tetragonal La<sub>2</sub>ZrAg [P4/mmm] by DFT-r2SCAN → bare conduction-electron plasma energy E<sub>p</sub> 3.47 eV, lowest bare plasma energy over all polarisations 3.19 eV, ħω of the lowest plasmon 11.18 eV, localised surface plasmon Q factor (−ε<sub>1</sub>/ε<sub>2</sub>) for 633 nm light 0.64, solar absorptance α<sub>s</sub> (opaque) 33 %, visible light transmission (VLT) through a 10 nm film 25 %
C11H19NO4 [P1] by r2SCAN+rVV10 → ratio of bulk to shear moduli (K/G) 1.79, longitudinal elastic wave velocity (v<sub>l</sub>) 4.15 km/s, v<sub>t</sub> 2.35 km/s, mean sound velocity v<sub>m</sub> 2.61 km/s, Debye temperature 386 K, minimum phonon thermal conductivity 1.2 W m-1 K-1